{"compound": "amorphous phase of InGaZnO₄ (270 K/ps quench)", "system": "O atom (bonded to 1 In and 3 Zn at 1.92 to 2.12 Å), quenched sample no. 3, free of defects", "method": "HSE06 on r²SCAN geometries", "remark": "such values missed their lab check; a learned potential made the glass", "quadrupole coupling C_Q of ¹⁷O [MHz]": 2.53}
{"compound": "amorphous indium gallium zinc oxide with an atomic ratio of In:Ga:Zn = 2:1:1", "system": "O atom (bonded to 1 In, 1 Ga and 1 Zn; to 2 In, 1 Ga and 1 Zn without the defect; 3.01 Å from the defect) at an O vacancy (charge +2; the missing O was bonded to 2 In and 1 Ga; nearest metals In at 2.2 Å, Ga at 2.7 Å, Zn at 2.7 Å, In at 2.7 Å and Zn at 3.0 Å)", "method": "LAK on r²SCAN geometries", "remark": "such values missed their lab check; a learned potential made the glass; the sign means little, as η is near 1", "quadrupole coupling C_Q of ¹⁷O [MHz]": -3.81}
{"compound": "amorphous indium gallium zinc oxide with an atomic ratio of In:Ga:Zn = 1:3:6", "system": "O atom (bonded to 1 In, 1 Ga and 2 Zn; 2.39 Å from the defect) at an O vacancy holding one H (charge +1; as H on metal; the missing O was bonded to 2 In, 1 Ga and 1 Zn; nearest metals In at 1.8 Å, Zn at 2.2 Å, Ga at 2.2 Å, In at 2.5 Å and Zn at 3.4 Å)", "method": "HSE06 on r²SCAN geometries", "remark": "such values missed their lab check; a learned potential made the glass; includes a lasting rearrangement of the glass", "quadrupole coupling C_Q of ¹⁷O [MHz]": -1.81}